DFT results

Q: What does DFT (r2SCAN) give for the (100) facet of tetragonal tungsten bronze Ba3Nb5O15 (outermost layer O (out of NbO2), subsurface NbO)?
A: The isotropic part of the surface stress tensor (positive for tension) is 0.0 N/m.

Q: What does DFT (r2SCAN) give for the (10-11) facet of Ni6ZnAl8 in R-3, #148 (outermost layer half a plane of Zn, subsurface Ni)?
A: The isotropic part of the surface stress tensor (positive for tension) is 0.7 N/m.

Q: What does DFT (r2SCAN) give for the (110) facet of bcc Fe (outermost layer Fe, subsurface Fe)?
A: The isotropic part of the surface stress tensor (positive for tension) is 1.7 N/m.

Q: What does DFT (r2SCAN) give for the (110) surface of Ca2Au2Pb in P4/mbm (ending in half a plane of Pb over Ca)?
A: The isotropic part of the surface stress tensor (positive for tension) is 0.5 N/m.

Q: What does DFT (r2SCAN) give for the (010) surface of BaVO2(SeO3)F in Pbca (ending in F over Ba)?
A: The isotropic part of the surface stress tensor (positive for tension) is -0.2 N/m.

Task: estimate the DFT (r2SCAN) result for the (111) surface of pyrite FeS2 in Pa-3 (ending in 3 S over S).
Answer: isotropic part of the surface stress tensor (positive for tension) 3.3 N/m

Task: estimate the DFT (r2SCAN) result for the (110) facet of Remeika phase La3Ru4Sn13 (outermost layer half a plane of Ru2Sn, subsurface 3 Sn).
Answer: isotropic part of the surface stress tensor (positive for tension) -0.8 N/m

Q: What does DFT (r2SCAN) give for the (10-14) surface of MgTi2(PO4)3 in R-3c (ending in O over TiO)?
A: The isotropic part of the surface stress tensor (positive for tension) is 0.8 N/m.

Task: estimate the DFT (r2SCAN) result for the (101) facet of CaAuGa in Pnma, #62 (outermost layer Ca2Au, subsurface Ga).
Answer: isotropic part of the surface stress tensor (positive for tension) 0.6 N/m

Task: estimate the r2SCAN+rVV10 result for the (10-11) surface of Ba5As3 in P63/mcm (ending in Ba over As).
Answer: isotropic part of the surface stress tensor (positive for tension) 0.2 N/m

Q: What does DFT (r2SCAN) give for the (100) facet of orthorhombic Ni3Sb (outermost layer Ni3Sb, subsurface Ni3Sb)?
A: The isotropic part of the surface stress tensor (positive for tension) is 3.6 N/m.

Task: estimate the DFT (r2SCAN) result for the (110) facet of C15 ScAl2 in Fd-3m, #227 (outermost layer half a plane of Al, subsurface ScAl).
Answer: isotropic part of the surface stress tensor (positive for tension) 0.9 N/m

Task: estimate the r2SCAN+rVV10 result for the (10-1) facet of AuCrTe4 in P2/m, #10 (outermost layer half a plane of Cr, subsurface Te).
Answer: isotropic part of the surface stress tensor (positive for tension) -0.2 N/m

Q: What does DFT (r2SCAN) give for the (001) facet of BaNiGe in Pnma, #62 (outermost layer Ba, subsurface Ge)?
A: The isotropic part of the surface stress tensor (positive for tension) is 0.6 N/m.

Q: What does DFT (r2SCAN) give for the (111) surface of Ba2IrPtZn6 in Fm-3m (ending in half a plane of Pt over BaZn3)?
A: The isotropic part of the surface stress tensor (positive for tension) is 0.3 N/m.

Q: What does r2SCAN+rVV10 give for the (100) facet of Ca5Sb2As2 in Cmce, #64 (outermost layer As, subsurface 2 Ca)?
A: The isotropic part of the surface stress tensor (positive for tension) is 0.3 N/m.

Q: What does DFT (r2SCAN) give for the (130) facet of Sc4AsS2 in Cmcm, #63 (outermost layer ScAs, subsurface 2 Sc)?
A: The isotropic part of the surface stress tensor (positive for tension) is 1.5 N/m.

Q: What does DFT (r2SCAN) give for the (010) facet of Ca3VN3 in Cmcm, #63 (outermost layer 3 Ca, subsurface 3 N)?
A: The isotropic part of the surface stress tensor (positive for tension) is 1.2 N/m.

Task: estimate the DFT (r2SCAN) result for the (111) facet of L21 Cu2ZrIn (outermost layer half a plane of In, subsurface Cu).
Answer: isotropic part of the surface stress tensor (positive for tension) 1.8 N/m

Task: estimate the r2SCAN+rVV10 result for the (11-20) facet of ordered Mg0.5Hg0.5Te in R3m, #160 (outermost layer MgHgTe2, subsurface MgHgTe2).
Answer: isotropic part of the surface stress tensor (positive for tension) 0.3 N/m

Task: estimate the DFT (r2SCAN) result for the (01-1) facet of GeV2O6 in P-1, #2 (outermost layer half a plane of O, subsurface VO).
Answer: isotropic part of the surface stress tensor (positive for tension) 2.1 N/m

Q: What does DFT (r2SCAN) give for the (110) facet of NdNbO4 in C2/c, #15 (outermost layer NdO, subsurface O) (remark: 4f levels left out)?
A: The isotropic part of the surface stress tensor (positive for tension) is 1.5 N/m.

Task: estimate the r2SCAN+rVV10 result for the (0001) surface of Sn3Te2Se in P-3m1 (ending in half a plane of Sn over Te, Sn and Se).
Answer: isotropic part of the surface stress tensor (positive for tension) 0.4 N/m

Q: What does r2SCAN+rVV10 give for the (21-30) facet of wurtzite ZnTe (outermost layer ZnTe, subsurface ZnTe)?
A: The isotropic part of the surface stress tensor (positive for tension) is 0.2 N/m.